formula & system & method & remark & result \\
\hline
clean W(110) vs. a-Si3N4 bearing 4.3 NH2/nm² and 4.3 NH/nm² & initial uptake of bis(ethylbenzene)molybdenum after the inhibitor butanal (100 Pa; a layer with a one-molecule gap in each cell wherever it stays), precursor pressure at the surface 10 Pa & transition-state theory on optB88-vdW//r2SCAN+rVV10 (no better than guessing on published processes) & r2SCAN+rVV10 missed its lab check on sticking probabilities; first steps on ideal surfaces, not a film's selectivity; one patch of a glass that a learned potential made; the slab has a lower form; this approach missed its lab check on selectivity; uptake on Si3N4 is rough; uptake on W(110) may be too high & log10[uptake rate on W(110) / uptake rate on Si3N4] at 150 °C 14.7; log10[uptake rate on W(110) / uptake rate on Si3N4] at 250 °C 13.1; log10[uptake rate on W(110) / uptake rate on Si3N4] at 350 °C 11.4 \\
an isolated pair of neutral Ne and Ni atoms & lowest electronic state found, positive if the Ni end is positive & scalar-relativistic r2SCAN & - & μ(R = 1 Å) -2.10 D; μ(R = 1.1 Å) -1.76 D; μ(R = 1.2 Å) -1.50 D; μ(R = 1.3 Å) -1.29 D; μ(R = 1.4 Å) -1.33 D; μ(R = 1.5 Å) -1.59 D \\
parallel bilayer of BN in Ab Ab stacking & under a normal load of 1 GPa, stacking sequence read from the bottom, uppercase = anion & HSE06-D3(BJ) on r2SCAN+rVV10 geometries & not checked against measurements; sensitive to the layer spacing, which this method didn't relax & energy (enthalpy) relative to Ab Bc stacking 30.98 meV per unit cell \\
monoclinic HfO2 & point defect Y_Hf, total spin moment of 2 μB in the +1 charge state and 1 μB in the 0 charge state & DD-r2SCAN & the same atoms are lower as another defect; from an extrapolated curve; such values missed their lab check & Franck–Condon shift dFC in charge state +1, from the geometry of charge state 0 1.22 eV; Huang-Rhys parameter for charge state +1, from the relaxed geometry of charge state 0 41 \\
clean tungsten (110) surface & reaction phenol → OPh* + H* (by O-H scission), in-plane cell area 1.13 nm² & rev-vdW-DF2//r2SCAN+rVV10 & r2SCAN+rVV10 missed its lab check on barriers & energy barrier with respect to the adsorbed state 0.31 eV; apparent activation energy relative to the separated reactants -2.36 eV \\
tetragonal P42/nmc Hf0.5Zr0.5O2 with Eu substituting 18.8% of the cation sites and charge-compensating vacancies on 4.69% of the O sites & 0 GPa, Hf13Zr13Eu6O61 quasirandom supercell, single configuration & r2SCAN+rVV10 & not checked against measurements; the tetragonal cell is distorted, and is tetragonal only on average; nearer to cubic than to tetragonal & direction-averaged optical permittivity 4.77 \\
ZnTe & point defect Mo_i & r2SCAN+rVV10 with HSE06 band edges & a lower state may be missing; such peaks were too low in GaN & PL peak position for radiative hole capture by the 0 charge state 1.11 eV \\
hydroxylated (101) surface of α-cristobalite SiO2, 4.9 OH nm⁻², all single silanols & reaction O-Hf(NEtMe)3* + H2O + H2O → O-Hf(NEtMe)2(OH)* + HNEtMe + H2O (co-reactant's ligand exchange; following O-H* + Hf(NEtMe)4 → O-Hf(NEtMe)3* + HNEtMe; the grafted Hf is bonded to one O and one OH of the surface), in-plane supercell area 1.63 nm² & HSE06-D3(BJ)//r2SCAN+rVV10 & not checked against measurements & E_ads of both co-adsorbed molecules before reaction (negative if bound) -1.25 eV; E_rxn (separated products vs. separated reactants) -0.35 eV; reaction energy at the most stable site found, from separated reactants to separated products -0.59 eV; energy of reaction from isolated reactants to adsorbed products, before any product desorbs -1.42 eV; E(both gaseous products desorbed) − E(both adsorbed) 1.07 eV \\
interstitial oxygen in low-density amorphous InGaZnO4 (5.24 g/cm³) & site forming a peroxide in charge state 0, one O bonded to Ga (1.86 Å) and In (2.18 Å), the other to Zn (2.02 Å) and In (2.18 Å) & HSE06 & a learned potential made the glass; not checked against measurements, and a related check on crystals missed; one site in one model & transition level ε(0/2-) measured from the VBM 1.59 eV \\
CHCHCCH* → CHCCH* + CH* on the Si-terminated (10-11) surface of hexagonal MoSi2 & - & RPBE//rev-vdW-DF2 & not checked against measurements & energy of reaction with all species adsorbed separately 0.07 eV \\
rutile TiO2 with 2 Al for Ti and 1 O vacancy in 16 formula units & lowest arrangement found, (101) film clamped to the lattice of SnO2, space group P1, the ideal rutile cell's axes & PBEsol & the same calculation in PBEsol on the r2SCAN+rVV10 structure missed its lab check; the rutile cell can't hold a distortion that may lower it; for one orientation of the dopants & electronic contribution to the permittivity along a 5.52; relative permittivity at optical frequencies for E ∥ b 5.48; high-frequency relative permittivity parallel to the c axis 7.06 \\
gaseous Ti(SiH3)4 & name: tetrakis(silyl)titanium & ωB97M-V without VV10//ωB97X-D3(BJ) & - & μ 0.01 D \\